Ba3In4O9 in R32, #155 / r2SCAN + spin-orbit coupling / hole-band spin splitting 0.00 meV / conduction-band spin splitting 0.00 meV
Mg11Pt4In9 in Cmmm, #65 / r²SCAN / DOS at E_F with SOC 0.32 per eV per atom